Compound; Case; Method; Remark; Result
breakup of surface-bound CH2OH into an adsorbed HCHO fragment and one hydrogen adatom on the scandium/silicon-terminated (010) face of ScSi (c the shortest axis, b the longest); -; optB88-vdW//rev-vdW-DF2; not checked against measurements; reaction energy relative to isolated adsorbed species, without coadsorbate interactions -0.82 eV
low-k organosilicate glass (SiCOH) with a 1:1 CH3:Si ratio (Si22C22O33H66 supercell); reaction Si-O + HBr → Si-Br + H-O of one molecule with one Si-O bond, one 1.65 Å bond chosen for a low-energy final state, first coordination shell 3 O + 1 C around the attacked Si and 2 Si around the leaving O, whose bond angle is 128°; r2SCAN+rVV10; "this method missed its lab check on reaction energies; the glass is a bond-switching model"; overall reaction energy from the free gas molecule and guest-free glass to the product (negative if downhill) -0.27 eV